Crystal, System, Functional, Remark, Quadrupole coupling C_Q of ¹⁷O [MHz], Field-gradient asymmetry η
amorphous-phase InGaZnO4, "O atom (bonded to 1 In and 3 Ga; to 1 In and 2 Ga without the defect; 3.41 Å from the defect) at an O vacancy (charge 0; the missing O was bonded to 1 In, 1 Ga and 2 Zn; nearest metals In at 1.7 Å, Ga at 1.7 Å, Zn at 2.4 Å, Zn at 2.8 Å and In at 3.6 Å)", DFT-r2SCAN, such values missed their lab check; a learned potential made the glass, 2.04, 0.73